r2SCAN+U run on SrNiF4 (space group Cmcm) finished: electron effective mass m_e* along the a direction = 5.1 m_e, m_e* along c = 12 m_e
r²SCAN run on TlAgAu2F8 (space group I-4) finished: m_e* (∥ ab) = 2.2 m_e